Computed values

Crystal; Symmetry; System; Theory; Remark; Result
Cu₃Ga₃Se₂Te₄; C2; N_Te, 4c site at fractional coordinates (0.08, 0.25, 0.56), growth optimized for forming this defect; r2SCAN+rVV10 with HSE06 band edges; -; E_form (EF at midgap) 1.81 eV
F₄NO₃RbTe(010); P-1; top layer F, then F and O, from the bulk band edges; r2SCAN; -; VBM depth below vacuum 7.54 eV
antiperovskite Mn3PtN; Pm-3m; (100) surface, ending in Mn2N over MnPt; r2SCAN; -; work function φ 3.52 eV
Al₂MgO₆Ti; R3; F_O, on the 9b lattice site at 0.06, 0.7, 0.28; r2SCAN with HSE06 band edges; further charges may be stable; "zero-phonon line energy E_ZPL for capture of a hole by the defect with charge 0 3.84 eV; Franck–Condon relaxation energy on hole trapping by the 0 charge state 1.06 eV; average phonon energy for hole capture in charge state 0 79 meV; lower limit of the Huang-Rhys parameter for hole capture at q = 0 13.4; classical hole capture barrier (q = 0) 1.83 eV; Eem (radiative h⁺ capture, initial charge 0) 2.78 eV"
TlAlI4; P21/c; (001) surface, ending in I over I and TlAl, from the bulk band edges; r2SCAN+rVV10; -; VBM depth below vacuum 6.77 eV
GaSn₃Zr₅(0001); P6₃/mcm; top layer Zr₃Sn₃, then Zr₂Ga; r2SCAN; -; work function φ 4.09 eV
MnTiO4; P21/c; (11-1) surface, ending in O over MnTiO2, from the bulk band edges; HSE06; -; VBM depth below vacuum 8.50 eV
CdSnₓSi₁₋ₓP₂ (x = 0.233); I-42d; configurationally random alloy; r2SCAN+rVV10; -; "mean Sn–P NN distance 2.49 Å; mean Si–P NN distance 2.26 Å"
Cu₂Mg₂Sb₄Sr₃(10-10); P-3m1; top layer a half layer of Sr, then MgCuSb₂; r2SCAN+rVV10; -; computed surface band gap 0.46 eV
B₆Ba₂MgO₁₂; R-3; K_Ba; r2SCAN with HSE06 band edges; further charges may be stable; "number of unpaired electrons in the 0 charge state 1; number of unpaired electrons in the -1 charge state 0.00"
marcasite-type NiSe2; Pnnm; (110) surface, ending in Se over Se and 2 Ni; r2SCAN; -; work function φ 5.62 eV
AsGePZn; Cc; V_Zn; HSE06; -; "(+2/0) defect level above the top of the valence band 0.16 eV; (+2/0) defect level below the bottom of the conduction band 1.44 eV; (0/-2) defect level above the top of the valence band 0.31 eV; (0/-2) defect level below the bottom of the conduction band 1.30 eV"
Ge₅La₂Ru₃; Ibam; V_Ge×, 4b lattice site, (x, y, z) = (0.5, 0, 0.25), Ge-rich chemical potential limit; r2SCAN; -; formation energy 1.97 eV
BiRhO3; Pnma; (011) surface, ending in half a plane of Rh over O and Bi; r2SCAN; -; surface energy σ 0.88 J m⁻²
corundum-type Mg₄O₉Ta₂; P-3c1; Al_Mg, Wyckoff position 4d (1/3, 2/3, 0.31); r2SCAN with HSE06 band edges; further charges may be stable; "(+1/0) defect level above the top of the valence band 4.85 eV; (+1/0) defect level below the bottom of the conduction band 1.10 eV"
B₂S₄Sn(010); P2₁/c; top layer S, then B, from the bulk band edges; HSE06; -; VBM depth below vacuum 5.97 eV
Ba₈N₇Ni₆(010); C2/c; top layer 2 Ba, then 2 N, from the bulk band edges; HSE06; -; VBM depth below vacuum 2.74 eV
Sr₂GeO₄ (strontium orthogermanate); Fddd; F_O, at the defect's most favorable μ limit; r2SCAN with HSE06 band edges; -; E_form (EF at midgap) 0.69 eV
FeCu2Al7; P4/mnc; (100) surface, ending in Cu over 2 Al; r2SCAN; -; Δz of surface Cu (positive away from the slab center) -0.22 Å
SiTa₂V₃(10-10); P6₃/mmc; top layer a half layer of Si, then 2 V; r2SCAN; -; surface energy σ 2.64 J m⁻²
YBi(AsO4)2; I-4m2; (110) surface, ending in 2 O over YAs, from the bulk band edges; HSE06; -; VBM depth below vacuum 7.99 eV
YCuSe2; C2/m; interstitial Se, in the growth that favours it most; r2SCAN with HSE06 band edges; further charges may be stable; E_form (EF at midgap) 2.35 eV
ordered Mg₀.₅Zn₀.₅Se; I-42d; small hole polaron; r2SCAN+rVV10; no self-trapped carrier was found; polaron binding energy 0.00 eV
AgTeTl; Pnma; Sr_Ag, at the defect's most favorable μ limit; r2SCAN+rVV10 with HSE06 band edges; -; E_form (EF at midgap) 1.49 eV